Task: estimate the HISS result for a sheet of InSb3S2Te4 (P1) (1 layer).
Answer: mean electron effective mass 0.48 m_e